Simulation summary

Crystal & Space group & System & Theory & Remark & Result \\
\hline
Al$_3$Ni$_2$ & P-3m1, No. 164 & Co dopant on an Al site (Co$_{Al}$), the 2d Al site & RPBE & not checked against measurements & ΔE$_f$ relative to the most stable Co site (Ni-rich limit set by E$_f$ = 0 for a native defect) 1.69 eV; ΔE$_f$ relative to the most stable Co site (Al-rich limit set by E$_f$ = 0 for a native defect) 3.06 eV; ΔE$_f$ relative to the most stable Co site (midpoint chemical potentials) 2.31 eV \\
AlCu & C2/m, No. 12 & Co dopant on a Cu site (Co$_{Cu}$), the 2a Cu site, cell with β = 125° & DFT-PBEsol & not checked against measurements & ΔE$_f$ relative to the most stable Co site (Cu-rich limit set by E$_f$ = 0 for a native defect) 0.25 eV; ΔE$_f$ relative to the most stable Co site (Al-rich limit set by E$_f$ = 0 for a native defect) 0.25 eV; ΔE$_f$ relative to the most stable Co site (midpoint chemical potentials) 0.25 eV \\
Al$_3$Sc & Pm-3m, No. 221 & off-center Co on Sc's site & DFT-r2SCAN & not checked against measurements; it's magnetic in only some functionals & ΔE$_f$ relative to the most stable Co site (Al-rich limit set by E$_f$ = 0 for a native defect) 0.00 eV; ΔE$_f$ relative to the most stable Co site (Sc-rich limit set by E$_f$ = 0 for a native defect) 3.08 eV; ΔE$_f$ relative to the most stable Co site (midpoint chemical potentials) 1.35 eV \\
Si$_2$Ti & Cmcm, No. 63 & Co dopant on a Ti site (Co$_{Ti}$) & RPBE & not checked against measurements & ΔE$_f$ relative to the most stable Co site (Ti-rich limit set by E$_f$ = 0 for a native defect) 2.61 eV; ΔE$_f$ relative to the most stable Co site (Si-rich limit set by E$_f$ = 0 for a native defect) 0.00 eV; ΔE$_f$ relative to the most stable Co site (midpoint chemical potentials) 0.97 eV \\
Mo$_3$Si & Pm-3n, No. 223 & Co dopant on a Mo site (Co$_{Mo}$) & DFT-r2SCAN & not checked against measurements; it's magnetic in only some functionals & ΔE$_f$ relative to the most stable Co site (Mo-rich limit set by E$_f$ = 0 for a native defect) 2.05 eV; ΔE$_f$ relative to the most stable Co site (Si-rich limit set by E$_f$ = 0 for a native defect) 0.00 eV; ΔE$_f$ relative to the most stable Co site (midpoint chemical potentials) 0.10 eV \\